formula; space group; theory; remark; enthalpy of mixing ΔH_mix from the C2/m end members Sr₄SbBr₅ and Ba₄SbBr₅ [meV/atom]
BaSr3SbBr5; Imm2; HSE; doubtful: it includes the strain energy of another functional's geometry; -3.503